First-principles data

Task: estimate the r2SCAN result for zircon-type NbBO₄ (species: Al).
Answer: energy liberated by reaction with solid Al 2.72 eV per Al atom and first-step mass gain due to Al uptake 19.8 %